Calculated properties

Task: estimate the HSE06 ΔSCF on r²SCAN geometries result for a Zn atom (neighbours O at 1.89, 1.90 and 1.97 Å; H at 1.84 Å; nearest metal Zn at 2.80 Å; 1.84 Å from the defect) at an O vacancy holding two H (charge +2; as one H on metal and a hydroxyl; the missing O was bonded to 1 In and 3 Zn; nearest metals Zn at 1.9 Å, In at 1.9 Å, Zn at 2.0 Å, Zn at 3.1 Å and Zn at 3.2 Å) in amorphous InGaZnO4 of low density (4.75 g/cm³) (remark: not checked against measurements; a learned potential made the glass; without the cell's charged background, about 0.2 eV higher per unit of positive charge).
Answer: Zn 2p binding energy relative to the average for zinc in the defect-free film 0.02 eV